Computed values

Compound; Symmetry; Method; Result; experiment
Zn₂Fe₅V₃; Cm; r²SCAN; energy of formation -0.1 eV per atom; -
PtS; P4₂/m; HSE06; "calculated least direct gap 1.39 eV; density 11.05 g/cm³; energy above competing phases 53 meV/atom"; "PtS (P42/mmc): optical gap = 0.8 eV (300 K, direct); PtS (cooperite, P42/mmc): density = 10.254 g/cm³ (298 K, X-ray diffraction)"
RuAg₄O₅; P2/c; r²SCAN; "largest atomic moment 1.25 μB; magnetisation 0.00 T; lead of parallel spins over the best other order -43 meV per magnetic atom"; -
hollandite-type Cr₄RbO₈; -; r2SCAN+U; "largest atomic moment 2.01 μB; magnetisation 0.73 T; size of the spin polarisation at Fermi level 100 %; lead of parallel spins over the best other order 30 meV per magnetic atom"; -